hexagonal AuMgY (space group P-62m, hexagonal)
functional: r2SCAN meta-GGA
volume per atom: 23 A^3/atom

CrNbTe5 (space group P21/m)
functional: r2SCAN+rVV10
volume per atom: 28 A^3/atom

trigonal In18Sc36CN18 (space group P3m1, trigonal), no spin
functional: r2SCAN meta-GGA
volume per atom: 17 A^3/atom

triclinic Sn2Ni3Li5O10 (space group P1, triclinic)
functional: r2SCAN+U
volume per atom: 9 A^3/atom

monoclinic TcMo2Se3 (space group P2_1/m, monoclinic)
functional: r2SCAN meta-GGA
volume per atom: 24 A^3/atom

tetragonal PrNaO2 (space group I4_1/amd, tetragonal)
functional: r2SCAN meta-GGA
volume per atom: 16 A^3/atom

Y2SiTe (space group I41/amd)
functional: r2SCAN meta-GGA
volume per atom: 28 A^3/atom

monoclinic V3TmO9 (space group C2/c, monoclinic)
functional: r2SCAN+U
volume per atom: 18 A^3/atom